First-principles data

Crystal & Space group & Case & Functional & Result \\
\hline
In2AlBSb4 & P1, triclinic & V_In^× defect (site 1 of 2), cell size N_atoms = 32 & HISS & density of states N(E) averaged over approximately EF ± 0.4 eV 0.178 states/eV per atom \\
TiMnRuSi & F-43m, cubic & C_i^× defect, cell size N_atoms = 32 & HISS & density of states N(E) averaged over approximately EF ± 0.4 eV 0.040 states/eV per atom; spin polarization around the Fermi energy 77.07 %; cell spin magnetic moment 6 μ_B; highest spin moment of any atom 2.834 μ_B \\